DFT results

DFT (PBE) gives MgSnO<sub>3</sub> (magnesium tin oxide) in No. 221 (remark: without LO-TO splitting) a top optical phonon of 755 cm⁻¹.
DFT (PBE) gives BaHgSe<sub>2</sub> (barium mercury selenide) in No. 166 (remark: without LO-TO splitting) a top optical phonon of 243 cm⁻¹.
MACE-MPA-0 (machine-learned potential) gives Li<sub>2</sub>TaAsO<sub>6</sub> in No. 148 (remark: without LO-TO splitting) a top optical phonon of 827 cm⁻¹.
DFT (PBEsol) predicts that trigonal Al2 Lu1 O6 Y1 in P-3m1 (-3.6% (0001) biaxial strain) (remark: without LO-TO splitting) has a top optical phonon of 801 cm⁻¹.
PET-MAD-S 1.6+D3(BJ) (machine-learned potential) gives Bi<sub>2</sub>Sb<sub>2</sub>Se<sub>3</sub>Te<sub>3</sub> in No. 8 (P = 1.5 GPa) (remark: without LO-TO splitting) a top optical phonon of 194 cm⁻¹.
DFT (r2SCAN) gives FeSi-type OsSi in P213 (remark: without LO-TO splitting) a top optical phonon of 481 cm⁻¹.
PET-OMat-S (machine-learned potential) predicts that NbNiSi in F-43m (remark: without LO-TO splitting) has a top optical phonon of 297 cm⁻¹.
DFT (PBEsol) gives CuAu-type InGaAs<sub>2</sub> (P = 1.5 GPa) (remark: without LO-TO splitting) a top optical phonon of 246 cm⁻¹.
PET-OMat-S (machine-learned potential) predicts that MgHgS<sub>2</sub> (magnesium mercury sulfide) in No. 115 (remark: without LO-TO splitting) has a top optical phonon of 332 cm⁻¹.
DFT (PBEsol) gives L12 MgAg<sub>3</sub> (remark: without LO-TO splitting) a top optical phonon of 227 cm⁻¹.
DFT (PBE) gives L10 NiZn (+3% biaxial strain parallel to (001), zero out-of-plane strain) (remark: without LO-TO splitting) a top optical phonon of 217 cm⁻¹.
MACE-MPA-0 (machine-learned potential) gives RuIr in P4/mmm (+1.5% shear strain between [001] and [110]) (remark: without LO-TO splitting) a top optical phonon of 153 cm⁻¹.
DFT (PBE) predicts that Co<sub>4</sub>NiSi<sub>10</sub> (cobalt nickel silicide) in No. 12 (remark: without LO-TO splitting) has a top optical phonon of 385 cm⁻¹.
DFT-LDA gives K<sub>2</sub>TaBiO<sub>6</sub> (potassium tantalum bismuth oxide) in No. 123 (remark: without LO-TO splitting) a top optical phonon of 748 cm⁻¹.
SevenNet-l3i5+D3(BJ) (machine-learned potential) predicts that Zn2HfSiO6 in R3 (remark: without LO-TO splitting) has a top optical phonon of 772 cm⁻¹.
rVV10 predicts that Si<sub>7</sub>C<sub>9</sub> in No. 25 (remark: without LO-TO splitting) has a top optical phonon of 1256 cm⁻¹.
SevenNet-l3i5 (machine-learned potential) gives Al<sub>2</sub>PAs in No. 166 (remark: without LO-TO splitting) a top optical phonon of 293 cm⁻¹.
MACE-MPA-0 (machine-learned potential) predicts that Ag<sub>2</sub>Ga<sub>2</sub>SeTe<sub>3</sub> in No. 42 (remark: without LO-TO splitting) has a top optical phonon of 233 cm⁻¹.
DFT (r2SCAN) gives intermetallic PtCoAl<sub>4</sub> in No. 123 (remark: without LO-TO splitting) a top optical phonon of 417 cm⁻¹.
DFT (r2SCAN) gives MgGeN<sub>2</sub> in No. 156 (remark: without LO-TO splitting) a top optical phonon of 838 cm⁻¹.
PET-OMat-S (machine-learned potential) predicts that intermetallic CoMn in No. 221 (remark: without LO-TO splitting) has a top optical phonon of 264 cm⁻¹.
PET-MAD-S 1.6 (machine-learned potential) predicts that MgHgZn3Te5 in R3m (remark: without LO-TO splitting) has a top optical phonon of 286 cm⁻¹.
DFT (PBE) predicts that AlTaO<sub>4</sub> (aluminum tantalum oxide) in No. 166 (remark: without LO-TO splitting) has a top optical phonon of 681 cm⁻¹.
PET-MAD-S 1.6 (machine-learned potential) gives double perovskite Cs<sub>2</sub>AgInBr<sub>6</sub> in No. 225 (P = 4.5 GPa) (remark: without LO-TO splitting) a top optical phonon of 218 cm⁻¹.
PET-OMAD-S (machine-learned potential) gives Pb<sub>3</sub>Ag<sub>3</sub>AsP<sub>2</sub> in No. 174 (remark: without LO-TO splitting) a top optical phonon of 202 cm⁻¹.
DFT (PBEsol) gives Pb<sub>2</sub>ZrTiO<sub>6</sub> (lead zirconium titanium oxide) in No. 25 ((001) biaxial strain, ε = +1%) (remark: without LO-TO splitting) a top optical phonon of 698 cm⁻¹.
DFT (r2SCAN) gives hexagonal close-packed Y (remark: without LO-TO splitting) a top optical phonon of 159 cm⁻¹.
DFT (PBE) predicts that RbCdClI<sub>2</sub> in No. 123 (P = 4 GPa) (remark: without LO-TO splitting) has a top optical phonon of 286 cm⁻¹.
PET-OMat-S (machine-learned potential) predicts that intermetallic CoCu<sub>2</sub>Al<sub>3</sub> in No. 123 (remark: without LO-TO splitting) has a top optical phonon of 368 cm⁻¹.
MACE-MPA-0 (machine-learned potential) gives SnGe<sub>2</sub>SiO<sub>8</sub> in No. 12 (remark: without LO-TO splitting) a top optical phonon of 792 cm⁻¹.
SevenNet-0 (machine-learned potential) predicts that SrRu<sub>2</sub>ZrO<sub>6</sub> (strontium ruthenium zirconium oxide) in No. 225 (remark: without LO-TO splitting) has a top optical phonon of 710 cm⁻¹.
MACE-MPA-0 (machine-learned potential) gives Cd2AlNbS6 in R3 (remark: without LO-TO splitting) a top optical phonon of 344 cm⁻¹.